Calculated properties

According to DFT-r2SCAN, a-InGaZnO₄ (cooled at 270 K/ps) with interstitial H (charge -1, as a hydroxyl whose O is bonded to In at 2.31 Å, In at 2.40 Å, In at 2.46 Å, In at 2.57 Å, with the next O 1.85 Å from H) (remark: a learned potential made the glass; this method's wavenumbers just missed their lab check) has an O-H stretching mode frequency (harmonic) of 3520 1/cm, a r(O–H) of 0.976 Å and a H Bader charge of 0.57 e.